First-principles data

Formula & Symmetry & Case & Theory & Result \\
\hline
Ta$_{2}$V$_{3}$Co & R$\bar{3}$m, #166 & Nb on the vanadium site, 1/12 substitution & rev-vdW-DF2 & density of states within about 0.4 eV of the Fermi level 1.112 states/eV per atom \\
CaMnF6 & R-3 & Sn substituting for Ca, 1 in 4 & hybrid DFT (HSE06) & calculated widest gap near the Fermi level 3.116 eV; calculated gap between filled and empty levels 0.000 eV; net spin moment of the cell 14 μB; largest spin moment on one atom 3.506 μB \\